Computed values

bare α-Al₂O₃ (0001) substrate, surface Al atom (bonded to 3 O, and to O of the adsorbate; 0.3 Å above the adsorbate-free surface's top heavy atom) beside intact adsorbed H2O2, coverage 0.73 × 10¹⁴ cm⁻² | r2SCAN ΔSCF on r2SCAN+rVV10 geometries | ΔBE(Al 2p3/2) vs. the substrate peak: 0.15 eV | initial-state contribution to the Al 2p3/2 core-level shift relative to the substrate peak: -0.32 eV | relaxation contribution to the Al 2p3/2 chemical shift with respect to the substrate peak: 0.47 eV
a-Si₃N₄ with 4.3 NH₂/nm² and 4.3 NH/nm², reaction N-H* + Ru(EtCp)(NC4H4) → N-Ru(EtCp)* + pyrrole (Ru(EtCp)(NC4H4) = (ethylcyclopentadienyl)(pyrrolyl)ruthenium), cell footprint 1.16 nm², gas pressure set to 10 Pa | transition-state theory on ωB97M-V//r2SCAN+rVV10 (remark: r2SCAN+rVV10 missed its lab check on sticking probabilities; its edge-sharing tetrahedra may be unusually reactive; one patch of a glass that a learned potential made; the slab has a lower form) | log10 of the site-normalized net reaction rate in s⁻¹ at 150 °C, with competing channels neglected: -15.0 | log10 of the site-normalized net reaction rate in s⁻¹ at 250 °C, with competing channels neglected: -11.4 | log10 of the site-normalized net reaction rate in s⁻¹ at 350 °C, with competing channels neglected: -9.0 | log10 of the site-normalized net reaction rate in s⁻¹ at 450 °C, with competing channels neglected: -7.2
Cu [Fm-3m], Te on Cu's site at the coherent twin boundary on (111) | r2SCAN meta-GGA (remark: this method missed its lab check) | change in fault energy per 1% of sites, estimated for a dilute random solid solution: -6.5 mJ/m²
HfO₂ in the tetragonal P42/nmc phase with 6.25% lutetium and 6.25% tantalum substitution on the cation sublattice, stress-free, Hf₂₈Lu₂Ta₂O₆₄ SQS supercell, one configuration | HSE06 hybrid DFT (remark: not checked against measurements; the tetragonal cell is distorted, and is tetragonal only on average) | tr(ε∞)/3: 4.42
Zr(NMe2)4 adsorbed on hydroxylated wurtzite ZnO(10-10), with 3.0 terminal OH, 3.0 bridging OH and 3.0 H2O per nm², coverage 0.75 per nm², reacted: ZrC8H25N4 (with H from the surface, on O), 1 C-H bond opened and 1 N-H bond formed | HSE06-D3//r2SCAN+rVV10 (remark: not checked against measurements; other products may be lower) | energy change on reactive adsorption of the gas-phase molecule (negative if exothermic): -2.21 eV
initially bare Si0.5Ge0.5(100), with buckled dimers (p(2×2)), after adsorbing 4.9 F per nm², reaction HF(g) → F(surface) + 1/2 H2(g), in-plane supercell area: 1.23 nm2 | HSE06//r2SCAN+rVV10 (remark: r2SCAN+rVV10 missed its lab check on metals; a rebuilt layer, which a real surface needn't reach; one random arrangement of the alloy) | mean energy of reaction for building up this coverage from zero: -1.46 eV
fourth transition state in the aqueous cleavage of the Si-N bond of Si(OH)2-NH in the ring Si(OH)2NH(SiH2NH)2 (a cluster model of silicon nitride) by water (helped by H3PO4), 3 further explicit waters, etchant at 1 mol/L, associative path; at this point: Si-N breaks | ωB97M-V/SMD//B3LYP-D4 | Wiberg bond order (WBO) of the silicon–nitrogen bond to the leaving group: 0.21 | IAO partial charge of the central Si: 1.87 e | leaving N atom charge (IAO): -0.97 e
Ir [Fm-3m], Ti-Ti pair (Ti on Ir's site), 108-site supercell, 3.81 Å apart, on lattice sites 3.85 Å apart, sharing 4 host neighbours | r2SCAN meta-GGA (remark: this method missed its lab check on indium's pairs in Cu and Ag; the interaction reaches far, so further shells and periodic images may matter) | binding energy Eb (positive values indicate an attractive interaction): -0.069 eV